Computed values

## Na2Ca3NpS6 (space group C2/m)
r2SCAN shifted to the HSE06 gap results
refractive index for 589 nm light polarised parallel to the b-axis: 2.21
refractive index n at 9° from [100] (λ = 589 nm): 2.23
refractive index at 589 nm nearly normal to the ab plane: 2.29

## GaCl2 (gallium(II) chloride) (space group Pnna)
r2SCAN+rVV10 shifted to the HSE06 gap results
index of refraction along a at a wavelength of 589 nm: 1.96
refractive index for 589 nm light polarised parallel to the b-axis: 1.92
n (E ∥ c, λ = 589 nm): 1.92

## BaCo(CO3)2 (space group P-1)
r2SCAN+U shifted to the HSE06 gap results
refractive index at 589 nm normal to the ab plane: 1.60
refractive index n at 50° from [100] (λ = 589 nm): 1.78
refractive index at 589 nm in a direction 20° from the b axis: 1.79

## BaLu2Se4 (space group Pnma)
r2SCAN+rVV10 shifted to the HSE06 gap results
index of refraction along a at a wavelength of 589 nm: 2.62
refractive index for 589 nm light polarised parallel to the b-axis: 2.70
n (E ∥ c, λ = 589 nm): 2.67

## NH5VSe2O7 (space group P21/m)
r2SCAN+U shifted to the HSE06 gap results
principal refractive index at 589 nm (axis inclined 45° to c): 1.80
refractive index for 589 nm light polarised parallel to the b-axis: 1.90
refractive index n at 37° from [100] (λ = 589 nm): 1.94

## InGa4I5 (space group Immm)
r2SCAN+rVV10 shifted to the HSE06 gap results
index of refraction along a at a wavelength of 589 nm: 3.35
refractive index for 589 nm light polarised parallel to the b-axis: 3.34
n (E ∥ c, λ = 589 nm): 3.38

## CdGaAlSe3S (space group P1)
r2SCAN+rVV10 shifted to the HSE06 gap results
principal refractive index at 589 nm (axis inclined 22° to c): 2.53
refractive index n at 9° from [100] (λ = 589 nm): 2.56
refractive index at 589 nm in a direction 17° from the b axis: 2.57

## C7H6FNO4 (space group C2/c)
r2SCAN+rVV10 shifted to the HSE06 gap results
refractive index at 589 nm normal to the ab plane: 1.43
index of refraction along a at a wavelength of 589 nm: 1.82
refractive index for 589 nm light polarised parallel to the b-axis: 1.85

## CsSbTeO6 (space group Imma)
r2SCAN shifted to the HSE06 gap results
index of refraction along a at a wavelength of 589 nm: 1.90
refractive index for 589 nm light polarised parallel to the b-axis: 1.89
n (E ∥ c, λ = 589 nm): 1.89

## Cs2MgPo2 (space group Ibam)
r2SCAN+rVV10 shifted to the HSE06 gap results
index of refraction along a at a wavelength of 589 nm: 2.35
refractive index for 589 nm light polarised parallel to the b-axis: 2.36
n (E ∥ c, λ = 589 nm): 2.43

## NaCuAl2Se4 (space group I-42m)
r2SCAN shifted to the HSE06 gap results
no(589 nm): 2.43
n (E ∥ c, λ = 589 nm): 2.49

## orthorhombic bismuth(III) selenide
r2SCAN shifted to the HSE06 gap + SOC results
index of refraction along a at a wavelength of 589 nm: 4.72
refractive index for 589 nm light polarised parallel to the b-axis: 4.95
n (E ∥ c, λ = 589 nm): 5.04

## La2NiCoO6 (space group P21/c)
r2SCAN+U shifted to the HSE06 gap results
refractive index for 589 nm light polarised parallel to the b-axis: 3.66
principal refractive index at 589 nm (axis inclined 3° to c): 3.79
refractive index nearly perpendicular to (100) at a wavelength of 589 nm: 3.82

## CaNi2Fe(PO4)3 (space group Imma)
r2SCAN+U shifted to the HSE06 gap results
index of refraction along a at a wavelength of 589 nm: 1.82
refractive index for 589 nm light polarised parallel to the b-axis: 1.79
n (E ∥ c, λ = 589 nm): 1.80

## Li2LaAlH8 (space group P-1)
r2SCAN shifted to the HSE06 gap results
refractive index n at 31° from [100] (λ = 589 nm): 2.15
principal refractive index at 589 nm (axis inclined 48° to c): 2.28
refractive index at 589 nm in a direction 12° from the b axis: 2.30

## TlMo3O8 (space group C2/m)
r2SCAN+U shifted to the HSE06 gap results
principal refractive index at 589 nm (axis inclined 19° to c): 2.24
refractive index at 589 nm in a direction 6° from the b axis: 2.37
refractive index n at 22° from [100] (λ = 589 nm): 2.42

## AlSbSe3 (space group Cmc21)
r2SCAN+rVV10 shifted to the HSE06 gap results
index of refraction along a at a wavelength of 589 nm: 3.72
refractive index for 589 nm light polarised parallel to the b-axis: 3.43
n (E ∥ c, λ = 589 nm): 3.43

## Cd3(CO3)(SeO3)(OH)2 (space group Pnma)
r2SCAN+rVV10 shifted to the HSE06 gap results
index of refraction along a at a wavelength of 589 nm: 1.82
refractive index for 589 nm light polarised parallel to the b-axis: 1.88
n (E ∥ c, λ = 589 nm): 1.83

## CuUI6 (space group C2)
r2SCAN+rVV10 shifted to the HSE06 gap results
refractive index n at 10° from [100] (λ = 589 nm): 2.28
principal refractive index at 589 nm (axis inclined 20° to c): 2.62
refractive index for 589 nm light polarised parallel to the b-axis: 2.68

## Rb3NbPo2Se2 (space group Fmm2)
r2SCAN+rVV10 shifted to the HSE06 gap results
index of refraction along a at a wavelength of 589 nm: 2.61
refractive index for 589 nm light polarised parallel to the b-axis: 3.04
n (E ∥ c, λ = 589 nm): 2.74

## Na2SmBiSe4 (space group P2/m)
r2SCAN+rVV10 shifted to the HSE06 gap results
refractive index at 589 nm nearly normal to the ab plane: 2.87
refractive index n at 7° from [100] (λ = 589 nm): 3.14
refractive index for 589 nm light polarised parallel to the b-axis: 3.20

## LiClO2 (lithium chlorite) (space group P42/ncm)
r2SCAN+rVV10 shifted to the HSE06 gap results
no(589 nm): 1.71
n (E ∥ c, λ = 589 nm): 1.63

## Cs2N2Br (space group C2/m)
r2SCAN+rVV10 shifted to the HSE06 gap results
refractive index n at 11° from [100] (λ = 589 nm): 0.20
refractive index at 589 nm in a direction 11° from the b axis: 0.11
refractive index at 589 nm normal to the ab plane: 1.64

## K2Ag2HfTe4 (space group C222)
r2SCAN+rVV10 shifted to the HSE06 gap results
index of refraction along a at a wavelength of 589 nm: 2.83
refractive index for 589 nm light polarised parallel to the b-axis: 2.90
n (E ∥ c, λ = 589 nm): 2.77